Simulation summary

compound & method & energy from the start [eV] \\
\hline
Si: the Si(001) surface with 1 B, 1 C, 1 Si and 1 H added, structure c4b8b2 & PBEsol & -0.04 \\
HfO2: monoclinic HfO2 with 1 F, 1 La and 1 O added, and 1 Hf removed, in charge state −2, structure dff08c & PBEsol & -0.32 \\